First-principles data

Calculations on a freestanding anatase (I41/amd) TiO$_2$ (001) slab with 6 cation layers (at -2% biaxial strain, bare) with r²SCAN+rVV10 (remark: not checked against measurements; these methods wrongly put other TiO2 phases below rutile) yield an energy relative to the bulk rutile (P42/mnm) phase without strain of 384.0 meV per cation and an energy of the equally strained crystal that it was cut from relative to the bulk rutile (P42/mnm) phase without strain of 20.7 meV per cation.